Simulation summary

orthorhombic W₂C (101)/trigonal MgI₂ (0001)
functional: r²SCAN+rVV10 with HSE06 band edges
remark: this method failed a lab check: a barrier's change between two metals on one substrate
n-type SBH: 0.69 eV
p-type SBH: 3.45 eV